DFT results

| formula | case | theory | remark | near-Fermi-level density of states (DOS, window half-width ≈ 0.2 eV) [states/eV per atom] |
|---|---|---|---|---|
| B1 GeC(001) slab | 10.9 Å slab | LDA | doubtful | 0.342 |
| Au1 Sn4 | (001)-cut slab, roughly 10 Å in thickness, outermost Sn sites occupied by Bi | PBEsol | - | 0.381 |